DFT results

| Crystal | Symmetry | Case | Method | Result |
|---|---|---|---|---|
| Ga2Pd8Ge | Immm | (010)-oriented surface, slab thickness = 10.5 Å | r²SCAN | work function φ 4.81 eV |
| A15 PdV3 | Pm-3n | - | SCAN+rVV10 | DOS near EF (about ±0.4 eV) 1.235 states/eV per atom |
| VTiO4 | Imm2 | (010)-oriented surface, slab thickness = 5.6 Å | SOGGA | work function φ 4.59 eV |
| Sr2HfPtO6 | C2/m | neutral Pt interstitial, 30-atom cell, from the pure elements | PBEsol | E_f 5.57 eV |